At the r2SCAN level, SrCaTa2O6 (space group No. 44) (ε_biax = -1.2% in the (001) plane) shows a longest distance from Sr to its first shell of neighbours of 3.227 Å and a strain normal to the (001) plane of 1.082 %.
At the PBE level, Sr2SnZrO6 (space group No. 38) (under 4 GPa pressure) shows a longest distance from Sr to its first shell of neighbours of 2.939 Å and a change in volume of -2.545 %.